r2SCAN meta-GGA gives Ba₂AgTaO₆ (Fm3̄m) a m_e* of 1.20 m0.